Simulation summary

## BaPtBi$_2$ (Cmcm)
r²SCAN+rVV10 results
main component V$_{zz}$ of the EFG tensor at Ba: -0.45 ×10²¹ V/m²
EFG asymmetry parameter η at the Ba site: 0.93
abs(C$_Q$) for Ba: 2.55 MHz
frequency of the uppermost Ba NQR line: 1.45 MHz

## SrNb(BO$_3$)$_2$ (P$\bar{1}$)
r²SCAN results
main component V$_{zz}$ of the EFG tensor at Sr: -3.52 ×10²¹ V/m²
EFG asymmetry parameter η at the Sr site: 0.59
abs(C$_Q$) for Sr: 26.0 MHz
frequency of the uppermost Sr NQR line: 4.20 MHz
main component V$_{zz}$ of the EFG tensor at Nb: 8.07 ×10²¹ V/m²
EFG asymmetry parameter η at the Nb site: 0.37

## NbP$_2$S$_6$ (P1)
r²SCAN+rVV10 results
main component V$_{zz}$ of the EFG tensor at Nb: 8.57 ×10²¹ V/m²
EFG asymmetry parameter η at the Nb site: 0.27
abs(C$_Q$) for Nb: 66.3 MHz
frequency of the uppermost Nb NQR line: 11.0 MHz

## V3S (I-42m)
r²SCAN results
main component V$_{zz}$ of the EFG tensor at S: 1.54 ×10²¹ V/m²
EFG asymmetry parameter η at the S site: 0.46
abs(C$_Q$) for S: 2.59 MHz
frequency of the uppermost S NQR line: 1.34 MHz

## LaNiPdAs$_2$ (P4/nmm)
r²SCAN results
main component V$_{zz}$ of the EFG tensor at La: -1.97 ×10²¹ V/m²
EFG asymmetry parameter η at the La site: 0.00
abs(C$_Q$) for La: 9.79 MHz
frequency of the uppermost La NQR line: 2.10 MHz
main component V$_{zz}$ of the EFG tensor at Ni: -0.57 ×10²¹ V/m²
EFG asymmetry parameter η at the Ni site: 0.00

## HfRuPdGa (I$\bar{4}$m2)
r²SCAN results
main component V$_{zz}$ of the EFG tensor at Ga: 0.46 ×10²¹ V/m²
EFG asymmetry parameter η at the Ga site: 0.00
abs(C$_Q$) for Ga: 1.89 MHz
frequency of the uppermost Ga NQR line: 0.944 MHz

## BaMgB12 (Fm-3m)
r²SCAN results
main component V$_{zz}$ of the EFG tensor at Ba: 0.00 ×10²¹ V/m²
main component V$_{zz}$ of the EFG tensor at Mg: 0.00 ×10²¹ V/m²
main component V$_{zz}$ of the EFG tensor at B: -1.15 ×10²¹ V/m²
EFG asymmetry parameter η at the B site: 0.10
abs(C$_Q$) for B: 1.13 MHz
frequency of the uppermost B NQR line: 0.567 MHz

## LiLaCl$_4$ (I4$_1$/a)
r²SCAN+rVV10 results
main component V$_{zz}$ of the EFG tensor at Li: 0.068 ×10²¹ V/m²
EFG asymmetry parameter η at the Li site: 0.00
abs(C$_Q$) for Li: 0.066 MHz
frequency of the uppermost Li NQR line: 0.033 MHz
main component V$_{zz}$ of the EFG tensor at La: -2.46 ×10²¹ V/m²
EFG asymmetry parameter η at the La site: 0.00